With r2SCAN+rVV10, we obtain for W_{Cr} in rhombohedral CrGa4 (space group R-3m) (site fraction 1/5) a substitutional energy of 0.3 eV.
With PBEsol, we obtain for Si substituting for As in Zr4SnC2As (space group P-6m2) (1 in 4) a substitutional energy of 1.3 eV.
With PET-OMat-S (machine-learned potential), we obtain for Pd_{Ir} in tetragonal MgMoIr2 (space group P4/mmm) (site fraction 1/16) a substitutional energy of 0.0 eV.
With PBEsol, we obtain for O_{N} in tetragonal Sc2TiSnN (space group P4/mmm) (site fraction 1/6) a substitutional energy of -1.6 eV.